formula & space group & case & functional & remark & result \\
\hline
In$_5$GaP$_5$Sb & P3m1, #156 & using the In$_5$GaAs$_5$Sb cell parameters & r²SCAN & - & elastic stiffness constant C$_{44}$ 25.80 GPa; Voigt-Reuss-Hill Poisson ratio ν$_{VRH}$ 0.212; v$_L$ (polycrystal) 4.271 km s⁻¹; S-wave velocity of the polycrystalline material 2.582 km s⁻¹; θ$_D$ from elastic constants 277.7 K \\
Ga$_4$As$_3$N & P$\bar{4}$3m, #215 & - & LDA & - & V/N 19.1 Å3/atom \\
W$_2$TiVO$_8$ & Pmmm, #47 & - & GGA-PBE & doubtful & cell length a 2.826 Å; cell parameter along the b axis 6.696 Å; c-axis lattice parameter 6.896 Å; mass density 7.566 g/cc; average nearest-neighbor distance ⟨d$_{NN}$⟩ 1.976 Å; maximum first-shell V–neighbour separation r$_{max}$ 1.983 Å \\
TiRuSi$_2$ & P4/mmm, #123 & - & GGA-PBE & - & V/N 13.7 Å3/atom \\